DFT results

1. VInSbF6 in #143: HSE06 theoretical widest DOS gap near the Fermi level EF 2.584 eV, theoretical HOMO-LUMO gap 2.584 eV, max. atomic spin moment ms 2.694 Bohr magnetons
2. LiAgCl2 in I-42d, neutral Li-on-Ag antisite, 32-atom cell: HSE06 theoretical widest DOS gap near the Fermi level EF 4.279 eV, theoretical HOMO-LUMO gap 4.279 eV
3. Ga2Al3As3Sb2 in Imm2, neutral Al-on-Ga antisite (next to 4 As), 30-atom cell: PBE0 theoretical widest DOS gap near the Fermi level EF 2.096 eV, theoretical HOMO-LUMO gap 2.096 eV
4. Li4HF3 in #221, F-site Cl, 1 in every 12 substituted: r²SCAN theoretical widest DOS gap near the Fermi level EF 7.274 eV, theoretical HOMO-LUMO gap 7.274 eV
5. AgIF6 in Fm-3m, Pt substituting for Ag, 1 in 4: DD-r²SCANH (remark: doubtful) theoretical widest DOS gap near the Fermi level EF 2.568 eV, total spin moment per cell 0.000 Bohr magnetons, max. atomic spin moment ms 0.000 Bohr magnetons
6. NaAgV2O4F4 in #13, neutral Ag vacancy, 48-atom host supercell: HSE06 theoretical widest DOS gap near the Fermi level EF 2.438 eV, theoretical HOMO-LUMO gap 0.270 eV, total spin moment per cell 1 Bohr magnetons, max. atomic spin moment ms 0.296 Bohr magnetons
7. Ba4NiSbO8 in #10, Ba-site Sr (site 2 of 2), 1 in every 8 substituted: TASK theoretical widest DOS gap near the Fermi level EF 1.916 eV, theoretical HOMO-LUMO gap 0.487 eV
8. CdIn2GeO6 in R3, neutral H interstitial, 40-atom cell: SOGGA theoretical widest DOS gap near the Fermi level EF 0.901 eV, theoretical HOMO-LUMO gap 0.000 eV
9. SrTlSCl in #160, neutral Cl vacancy, 28-atom host supercell: rVV10 (remark: doubtful: the moment doesn't fit the electron count, so bands are partly filled on this k-mesh) theoretical widest DOS gap near the Fermi level EF 1.816 eV, theoretical HOMO-LUMO gap 0.000 eV
10. cobalt osmium fluoride (CoOsF6) in #148: r²SCANh (remark: doubtful) theoretical widest DOS gap near the Fermi level EF 1.196 eV
11. indium gallium nitride (In2GaN3) in #115: r²SCAN+D3(BJ)-ATM theoretical widest DOS gap near the Fermi level EF 0.338 eV, theoretical HOMO-LUMO gap 0.338 eV
12. barium lutetium indium selenide (Ba2LuInSe5) in #4, neutral In vacancy, 36-atom host supercell: N12 theoretical widest DOS gap near the Fermi level EF 0.974 eV, theoretical HOMO-LUMO gap 0.204 eV